| Compound | Case | Functional | Remark | Combined IAO charge of all outer-sphere H2O molecules [e] |
|---|---|---|---|---|
| [Co(CH2N5)2(OH)(H2O)]⁻ dissolved in water | tetrahedral, quartet, ligand bound by 2 ring N; ligand, in any protonation state: 5-aminotetrazolate | ωB97M-V/SMD//B3LYP-D4 with 12 explicit outer waters | - | -0.32 |
| [Cu(C6H8N3O2)(H2O)4]⁺ dissolved in water | octahedral, doublet, ligand bound by 1 amine N and 1 ring N, protonated at ring N; ligand, in any protonation state: L-histidinate | ωB97M-V/SMD//B3LYP-D4 with 12 explicit outer waters | - | 0.08 |
| complex ion [Ru(NH3)4(H2O)2]⁴⁺ dissolved in water | octahedral, spin multiplicity 3 | ωB97M-V/SMD//B3LYP-D4 with 12 explicit outer waters | a species often fell apart among outer waters | 0.97 |
| [CrF3(H2O)2]⁻ dissolved in water | square pyramidal, quintet | ωB97M-V/SMD//B3LYP-D4 with 12 explicit outer waters | - | -0.20 |
| [Mo(C6H6O7)(OH)2(H2O)] (solvent: water) | octahedral, triplet, ligand bound by 1 alcohol OH and 2 carboxyl O, protonated at carboxyl O and coordinated alcohol O; ligand, in any protonation state: citrate | ωB97M-V/SMD//B3LYP-D4 with 12 explicit outer waters | - | 0.23 |
| aqueous [Cd(C6H4O2)(OH)(H2O)2]⁻ | square pyramidal, singlet, ligand bound by 2 phenolic O; ligand, in any protonation state: catecholate | ωB97M-V/SMD//B3LYP-D4 with 12 explicit outer waters | - | -0.45 |
| aqueous [Fe(NO3)2(H2O)3] | pentagonal bipyramidal, quintet, ligand bound by 4 O; ligand, in any protonation state: nitrate | ωB97M-V/SMD//B3LYP-D4 with 12 explicit outer waters | - | 0.21 |
| [GeCl2(H2O)] (solvent: water) | trigonal-pyramidal coordination, total spin 0 | ωB97M-V/SMD//B3LYP-D4 with 12 explicit outer waters | - | 0.15 |
| [MoO(HPO4)(H2O)4] (solvent: water) | octahedral, singlet, ligand bound by 1 phosphoryl O, protonated at phosphoryl O; ligand, in any protonation state: phosphate | ωB97M-V/SMD//B3LYP-D4 with 12 explicit outer waters | - | 0.10 |
| aqueous [TaO(C9H6NO)(OH)3]⁻ | octahedral, singlet, ligand bound by 1 phenolic O and 1 ring N; ligand, in any protonation state: 8-hydroxyquinolinate | ωB97M-V/SMD//B3LYP-D4 with 12 explicit outer waters | - | -0.27 |
| [Fe(C3H4N2)2(OH)(H2O)3]²⁺ complex in water | octahedral, sextet, ligand bound by 2 ring N, protonated at ring N ×2; ligand, in any protonation state: pyrazole | ωB97M-V/SMD//B3LYP-D4 with 12 explicit outer waters | - | 0.47 |
| [Cd(C3H4N2)2(H2O)4]²⁺ complex in water | octahedral, singlet, ligand bound by 2 ring N, protonated at ring N ×2; ligand, in any protonation state: imidazole | ωB97M-V/SMD//B3LYP-D4 with 12 explicit outer waters | - | 0.54 |
| [Fe(C2H3N3)2(H2O)4]²⁺ complex in water | octahedral, quintet, ligand bound by 2 ring N, protonated at ring N ×2; ligand, in any protonation state: 1,2,4-triazole | ωB97M-V/SMD//B3LYP-D4 with 12 explicit outer waters | - | 0.32 |
| [V(H3SiO4)(H2O)5]²⁺ complex in water | octahedral, triplet, ligand bound by 1 O, protonated at O ×3; ligand, in any protonation state: silicate | ωB97M-V/SMD//B3LYP-D4 with 12 explicit outer waters | - | 0.75 |
| [Ga(C10H8N2)(H2O)4]³⁺ dissolved in water | octahedral, singlet, ligand bound by 2 ring N; ligand, in any protonation state: 2,2′-bipyridine | ωB97M-V/SMD//B3LYP-D4 with 12 explicit outer waters | - | 0.77 |